DFT results

compound	system	theory	shortest Mo–O bond length [Å]	largest bonded Mo–O distance [Å]	smallest bond length d(Mo–Mo) [Å]	maximum bond distance r_max(Mo–Mo) [Å]	substrate–adsorbate bond distance d(Mo–O) [Å]
(110) surface of molybdenum with a 2×1 superstructure of oxygen in threefold hollows at half-monolayer coverage	surface Mo atom (bonded to 2 O and 10 Mo, and to O of the adsorbate; 1.1 Å below the adsorbate-free surface's top heavy atom) beside intact adsorbed acetic acid, coverage 0.89 per nm²	r2SCAN+rVV10	2.04	2.08	2.62	3.20	2.31